zero-bias MIM junction of FE Hf₀.₅Zr₀.₅O₂(001) (Pca2_1) with Mo(110) on both sides, 8 cation planes thick, ordered alloy, bcc Mo strained to fit the film, abrupt single-domain model, polarization counted from cubic fluorite, with Ti in place of the metal of the electrode's first plane at its top interface, at the bottom electrode; r2SCAN+rVV10 (remark: this method missed its lab check; a band edge is near the Fermi level in r2SCAN+rVV10, so carriers may spill into the film; electrons in the film probably pin an interface's barrier; includes any change in the interface's bonding); change in the electron barrier on polarization switching (pointing away from the electrode minus toward it): -0.17 eV